At the r2SCAN meta-GGA level, tetragonal Ta$_2$Nb$_3$Au (P4/mmm) shows a Bader partial charge averaged over Ta sites of 0.00 e, a Bader partial charge averaged over Nb sites of 0.44 e and a Bader partial charge averaged over Au sites of -1.33 e.
According to r2SCAN meta-GGA, rhombohedral La$_2$Pd$_6$Ga (R-3m) has a Bader partial charge averaged over La sites of 1.59 e, a Bader partial charge averaged over Pd sites of -0.59 e and a Bader partial charge averaged over Ga sites of 0.38 e.
According to r²SCAN+rVV10, monoclinic Cs$_2$HfI$_4$Br$_2$ (C2/m) has a Bader partial charge averaged over Cs sites of 0.84 e, a Bader partial charge averaged over Hf sites of 2.18 e, a Bader partial charge averaged over I sites of -0.63 e and a Bader partial charge averaged over Br sites of -0.67 e.
According to r²SCAN+U, tetragonal MgInCrO$_4$ (P4$_1$22) has a Bader partial charge averaged over Mg sites of 1.75 e, a Bader partial charge averaged over In sites of 1.93 e, a Bader partial charge averaged over Cr sites of 1.86 e and a Bader partial charge averaged over O sites of -1.38 e.
According to r2SCAN meta-GGA, RbMo3Se3 (P63/m) has a Bader partial charge averaged over Rb sites of 0.83 e, a Bader partial charge averaged over Mo sites of 0.65 e and a Bader partial charge averaged over Se sites of -0.92 e.
At the r2SCAN meta-GGA level, tetragonal ScTa$_2$Ir$_9$ (P4/mmm) shows a Bader partial charge averaged over Sc sites of 1.65 e, a Bader partial charge averaged over Ta sites of 1.79 e and a Bader partial charge averaged over Ir sites of -0.58 e.
According to r²SCAN+rVV10, orthorhombic ZnPd(NH$_3$)$_4$(C$_2$O$_4$)$_2$·4H$_2$O (I222) has a Bader partial charge averaged over N sites of -1.12 e, a Bader partial charge averaged over H sites of 0.53 e, a Bader partial charge averaged over Zn sites of 1.44 e, a Bader partial charge averaged over Pd sites of 0.75 e, a Bader partial charge averaged over C sites of 1.74 e and a Bader partial charge averaged over O sites of -1.28 e.
According to r2SCAN meta-GGA, tetragonal LuNi$_4$P$_2$ (P4$_2$/mnm) has a Bader partial charge averaged over Lu sites of 1.71 e, a Bader partial charge averaged over Ni sites of -0.02 e and a Bader partial charge averaged over P sites of -0.82 e.
According to r2SCAN meta-GGA, NiPtP (P21/m) has a Bader partial charge averaged over Ni sites of 0.27 e, a Bader partial charge averaged over Pt sites of -0.26 e and a Bader partial charge averaged over P sites of -0.01 e.
According to r²SCAN+U, triclinic V$_3$O$_4$F$_2$ (P-1) has a Bader partial charge averaged over V sites of 2.08 e, a Bader partial charge averaged over O sites of -1.17 e and a Bader partial charge averaged over F sites of -0.78 e.
At the r2SCAN meta-GGA level, monoclinic Am$_2$O$_2$Br (C2/m) shows a Bader partial charge averaged over Am sites of 1.75 e, a Bader partial charge averaged over O sites of -1.35 e and a Bader partial charge averaged over Br sites of -0.81 e.
According to r²SCAN+rVV10, orthorhombic CsYZnTe$_3$ (Cmcm) has a Bader partial charge averaged over Cs sites of 0.79 e, a Bader partial charge averaged over Y sites of 1.87 e, a Bader partial charge averaged over Zn sites of 0.53 e and a Bader partial charge averaged over Te sites of -1.06 e.
According to r2SCAN meta-GGA, alpha-Hf$_2$O(PO$_4$)$_2$ (C2/m) has a Bader partial charge averaged over Hf sites of 2.82 e, a Bader partial charge averaged over P sites of 3.91 e and a Bader partial charge averaged over O sites of -1.50 e.
According to r²SCAN+U, CaNiMoO(PO4)2 (Pnma) has a Bader partial charge averaged over Ca sites of 1.69 e, a Bader partial charge averaged over Ni sites of 1.40 e, a Bader partial charge averaged over Mo sites of 2.40 e, a Bader partial charge averaged over P sites of 3.89 e and a Bader partial charge averaged over O sites of -1.47 e.
According to r²SCAN+rVV10, cubic La$_3$SbI$_3$ (I4$_1$32) has a Bader partial charge averaged over La sites of 1.45 e, a Bader partial charge averaged over Sb sites of -1.94 e and a Bader partial charge averaged over I sites of -0.80 e.
At the r2SCAN meta-GGA level, SrMg8Ag4 (I4/mmm) shows a Bader partial charge averaged over Sr sites of 1.27 e, a Bader partial charge averaged over Mg sites of 1.09 e and a Bader partial charge averaged over Ag sites of -2.50 e.
At the r2SCAN meta-GGA level, Sc3Rh2Ga (P4/mmm) shows a Bader partial charge averaged over Sc sites of 1.53 e, a Bader partial charge averaged over Rh sites of -1.68 e and a Bader partial charge averaged over Ga sites of -1.24 e.
At the r2SCAN meta-GGA level, monoclinic Sr$_3$RhAu (P2$_1$/c) shows a Bader partial charge averaged over Sr sites of 1.21 e, a Bader partial charge averaged over Rh sites of -1.95 e and a Bader partial charge averaged over Au sites of -1.68 e.
At the r²SCAN+rVV10 level, orthorhombic Cs$_2$BaInBr$_5$ (Cmc2$_1$) shows a Bader partial charge averaged over Cs sites of 0.85 e, a Bader partial charge averaged over Ba sites of 1.55 e, a Bader partial charge averaged over In sites of 0.68 e and a Bader partial charge averaged over Br sites of -0.78 e.
At the r2SCAN meta-GGA level, CaLaNi2P2 (P-3m1) shows a Bader partial charge averaged over Ca sites of 1.42 e, a Bader partial charge averaged over La sites of 1.56 e, a Bader partial charge averaged over Ni sites of -0.29 e and a Bader partial charge averaged over P sites of -1.20 e.
According to r2SCAN meta-GGA, orthorhombic HfFe$_2$Si$_2$ (Pbcm) has a Bader partial charge averaged over Hf sites of 1.62 e, a Bader partial charge averaged over Fe sites of -0.34 e and a Bader partial charge averaged over Si sites of -0.47 e.
At the r2SCAN meta-GGA level, orthorhombic Li$_7$N$_2$Br (Cmmm) shows a Bader partial charge averaged over Li sites of 0.86 e, a Bader partial charge averaged over N sites of -2.49 e and a Bader partial charge averaged over Br sites of -1.03 e.
According to r2SCAN meta-GGA, triclinic Cu$_6$AuAl$_2$ (P-1) has a Bader partial charge averaged over Cu sites of -0.30 e, a Bader partial charge averaged over Au sites of -1.52 e and a Bader partial charge averaged over Al sites of 1.66 e.
At the r²SCAN+rVV10 level, monoclinic PtBrCl$_3$ (Cc) shows a Bader partial charge averaged over Pt sites of 0.96 e, a Bader partial charge averaged over Br sites of -0.15 e and a Bader partial charge averaged over Cl sites of -0.27 e.